Calculated properties

Rb2KTlF4 in P2/m was studied in r²SCAN, where its electrons per atom (filled shells, Rb 4p) equals 6.0, its band centre from the valence band top (filled shells, Rb 4p) equals -8.86 eV, its electrons per atom (filled shells, K 3p) equals 6.0, its band centre from the valence band top (filled shells, K 3p) equals -11.42 eV, its electrons per atom (filled shells, Tl 6s) equals 1.8 and its band centre from the valence band top (filled shells, Tl 6s) equals -2.61 eV. Within r²SCAN, Ti3C2Bi in P63/mmc is found to have an electrons per atom (filled shells, Bi 6p) of 3.5. C15H10Cl2O2 in P-1 was studied in r²SCAN+rVV10, where its electrons per atom (filled shells, C 2p) equals 2.7, its band centre from the valence band top (filled shells, C 2p) equals -5.14 eV, its electrons per atom (filled shells, H 1s) equals 0.7, its band centre from the valence band top (filled shells, H 1s) equals -6.17 eV, its electrons per atom (filled shells, O 2p) equals 4.7 and its band centre from the valence band top (filled shells, O 2p) equals -4.32 eV. Within r²SCAN+rVV10, Cs4Pa3US12 in Im-3m is found to have an electrons per atom (filled shells, U 5f) of 2.8, a band centre from the valence band top (filled shells, U 5f) of -1.01 eV, an electrons per atom (filled shells, S 3p) of 4.5 and a band centre from the valence band top (filled shells, S 3p) of -1.90 eV. Within r²SCAN, Y2MgZrO6 in P21/c is found to have an electrons per atom (filled shells, Y 4d) of 1.2, a band centre from the valence band top (filled shells, Y 4d) of -2.18 eV, an electrons per atom (filled shells, Zr 4d) of 1.8, a band centre from the valence band top (filled shells, Zr 4d) of -2.67 eV, an electrons per atom (filled shells, O 2p) of 5.0 and a band centre from the valence band top (filled shells, O 2p) of -1.58 eV. kermesite (Sb2OS2) was studied in r²SCAN+rVV10, where its electrons per atom (filled shells, S 3p) equals 4.6 and its band centre from the valence band top (filled shells, S 3p) equals -2.38 eV. Within r²SCAN+rVV10, C10H8N2Se in P-1 is found to have an electrons per atom (filled shells, C 2p) of 2.8, a band centre from the valence band top (filled shells, C 2p) of -5.10 eV, an electrons per atom (filled shells, H 1s) of 0.7, a band centre from the valence band top (filled shells, H 1s) of -6.12 eV, an electrons per atom (filled shells, N 2p) of 3.6 and a band centre from the valence band top (filled shells, N 2p) of -3.58 eV. Within r²SCAN, Ca2InSn2 in P4/mbm is found to have an electrons per atom (filled shells, Sn 5p) of 3.4 and a band centre from the Fermi level (filled shells, Sn 5p) of -2.32 eV. LaCo6Ge6 in P6/mmm was studied in r²SCAN, where its electrons per atom (filled shells, La 5d) equals 2.7, its band centre from the Fermi level (filled shells, La 5d) equals -4.04 eV, its electrons per atom (filled shells, La 4f) equals 0.3, its band centre from the Fermi level (filled shells, La 4f) equals -2.25 eV, its electrons per atom (filled shells, Co 3d) equals 7.9 and its band centre from the Fermi level (filled shells, Co 3d) equals -1.96 eV. Within r²SCAN, Ca4PdSn8 in Pmm2 is found to have an electrons per atom (filled shells, Pd 4d) of 9.4, a band centre from the Fermi level (filled shells, Pd 4d) of -3.58 eV, an electrons per atom (filled shells, Sn 5s) of 1.6, a band centre from the Fermi level (filled shells, Sn 5s) of -7.01 eV, an electrons per atom (filled shells, Sn 5p) of 3.0 and a band centre from the Fermi level (filled shells, Sn 5p) of -2.36 eV. Y3Co2In3 in C2/m was studied in r²SCAN, where its electrons per atom (filled shells, In 5p) equals 2.4 and its band centre from the Fermi level (filled shells, In 5p) equals -2.39 eV. Na2CeGeSe4 in P2/m was studied in r²SCAN+rVV10, where its electrons per atom (filled shells, Ce 5d) equals 2.2, its electrons per atom (filled shells, Ce 4f) equals 1.0, its band centre from the valence band top (filled shells, Ce 4f) equals -1.14 eV, its electrons per atom (filled shells, Ge 4s) equals 1.9, its band centre from the valence band top (filled shells, Ge 4s) equals -6.25 eV and its electrons per atom (filled shells, Ge 4p) equals 1.8. Within r²SCAN+rVV10, InGeF5 in C2/m is found to have an electrons per atom (filled shells, Ge 4p) of 0.7, a band centre from the valence band top (filled shells, Ge 4p) of -4.46 eV, an electrons per atom (filled shells, F 2p) of 5.6 and a band centre from the valence band top (filled shells, F 2p) of -3.64 eV. Sc4Cu2AuAl in R-3m was studied in r²SCAN, where its electrons per atom (filled shells, Al 3p) equals 2.9 and its band centre from the Fermi level (filled shells, Al 3p) equals -2.27 eV. Within r²SCAN, PaPuO6 in I4/m is found to have an electrons per atom (filled shells, Pa 6d) of 1.4, a band centre from the valence band top (filled shells, Pa 6d) of -3.00 eV, an electrons per atom (filled shells, Pa 5f) of 1.5, a band centre from the valence band top (filled shells, Pa 5f) of -1.73 eV, an electrons per atom (filled shells, Pu 6d) of 1.5 and a band centre from the valence band top (filled shells, Pu 6d) of -3.48 eV. Rb2ZnCl4 in Pnma was studied in r²SCAN+rVV10, where its electrons per atom (filled shells, Rb 4p) equals 6.0, its band centre from the valence band top (filled shells, Rb 4p) equals -8.63 eV, its electrons per atom (filled shells, Zn 3d) equals 10, its band centre from the valence band top (filled shells, Zn 3d) equals -4.80 eV, its electrons per atom (filled shells, Cl 3p) equals 5.7 and its band centre from the valence band top (filled shells, Cl 3p) equals -1.15 eV. AgRhTe4 in P2/m was studied in r²SCAN+rVV10, where its electrons per atom (filled shells, Te 5p) equals 4.2 and its band centre from the Fermi level (filled shells, Te 5p) equals -3.27 eV. ordered Cs0.5K0.5TlCl2 in P2/m was studied in r²SCAN+rVV10, where its electrons per atom (filled shells, Tl 6p) equals 0.7, its electrons per atom (filled shells, Cl 3p) equals 5.6 and its band centre from the valence band top (filled shells, Cl 3p) equals -1.71 eV. Cu3Au4Al in I4/mmm was studied in r²SCAN, where its electrons per atom (filled shells, Cu 3d) equals 9.8, its band centre from the Fermi level (filled shells, Cu 3d) equals -2.63 eV, its electrons per atom (filled shells, Au 5d) equals 9.7, its band centre from the Fermi level (filled shells, Au 5d) equals -5.15 eV, its electrons per atom (filled shells, Al 3p) equals 2.6 and its band centre from the Fermi level (filled shells, Al 3p) equals -4.56 eV. Within r²SCAN+rVV10, Na2BaZnSb2 in Pmc21 is found to have an electrons per atom (filled shells, Sb 5p) of 4.7 and a band centre from the valence band top (filled shells, Sb 5p) of -1.63 eV. Within r²SCAN, spinel CuFeRh4S8 is found to have an electrons per atom (filled shells, Cu 3d) of 9.7, a band centre from the valence band top (filled shells, Cu 3d) of -2.10 eV, an electrons per atom (filled shells, Fe 3d) of 6.3, a band centre from the valence band top (filled shells, Fe 3d) of -3.81 eV, an electrons per atom (filled shells, Rh 4d) of 7.8 and a band centre from the valence band top (filled shells, Rh 4d) of -2.70 eV. ordered MgHf0.5Zr0.5 in P21/m was studied in r²SCAN, where its electrons per atom (filled shells, Hf 5d) equals 3.1, its band centre from the Fermi level (filled shells, Hf 5d) equals -1.52 eV, its electrons per atom (filled shells, Zr 4d) equals 3.2 and its band centre from the Fermi level (filled shells, Zr 4d) equals -1.50 eV. PbHf3O8 in P2 was studied in r²SCAN, where its electrons per atom (filled shells, O 2p) equals 4.9 and its band centre from the valence band top (filled shells, O 2p) equals -1.87 eV. Within r²SCAN, Sr2MgN2 in Ibam is found to have an electrons per atom (filled shells, N 2p) of 4.9 and a band centre from the valence band top (filled shells, N 2p) of -1.56 eV.